Computed values

* diamond-cubic germanium (space group Fd-3m, cubic), In-vacancy complex (InGe–VGe), at the measured lattice, charge -2, spin 1/2, about C2h symmetry, nucleus: Ge with 4 Ge at 2.45 to 2.48 Å, 4.16 Å from the atom with the most spin, mean of 4 alike: hybrid DFT (HSE06) (remark: probably depends on the cell's size; sensitive to the k-mesh; the isotropic part lacks core polarization) isotropic ⁷³Ge hyperfine coupling a -2.13 MHz, axial ⁷³Ge hyperfine coupling b (A∥ = a + 2b) -0.74 MHz